DFT results

| Compound | Case | Functional | Remark | ΔΔE_TS (covered − clean, each vs. gas phase) [eV] |
|---|---|---|---|---|
| reaction Ru(cymene)(tmm)* → Ru(tmm)* + cymene* on Ru(0001) precovered with 10.1 H per nm² | 1.59 nm² cell, cymene: p-cymene, tmm: trimethylenemethane | RPBE//rev-vdW-DF2 | the search may have missed a lower arrangement of the layer; DFT didn't follow the whole path; the clean surface's value is doubtful | 0.69 |
| reaction Ir(C2H4)2(acac)* → Ir(C2H4)2* + acac* on Ir(111) precovered with 7.4 Si per nm² | 1.61 nm² cell, acac: acetylacetonate | rev-vdW-DF2 | this method missed its lab check on clean surfaces' barriers; the clean surface's value is doubtful | -0.81 |
| the reaction Rh(EtCp)(cod)* → Rh(cod)* + (EtCp)* on Rh(211) precovered with 7.3 CO per nm² | 1.78 nm² cell, cod: 1,5-cyclooctadiene | RPBE//rev-vdW-DF2 | the clean surface was searched harder than the layer | 2.50 |
| (CH3)3CN elimination from Mo((CH3)3CN)2(N(CH3)2)2* to Mo((CH3)3CN)(N(CH3)2)2* + (CH3)3CN* on Mo(110) with a CO precoverage of 9.1 per nm² | A = 1.75 nm² | RPBE//rev-vdW-DF2 | the barrier may be far too high, as the path may not begin at the reactant's lowest pose; the layer rearranges into a higher form than its reference, and a lower one may exist; only an estimate, as no saddle converged; it binds differently on the clean surface | 8.37 |